Computed values

ordered Cs1.5K0.5TcO4 (space group C2/m, no. 12)
functional: r²SCAN
remark: has imaginary modes
wavenumber of the most imaginary phonon mode: -231 1/cm

MgMnSi4O10 (space group P4/ncc, no. 130)
functional: r2SCAN+U
remark: has imaginary modes
wavenumber of the most imaginary phonon mode: -89 1/cm
max. phonon frequency: 1294 1/cm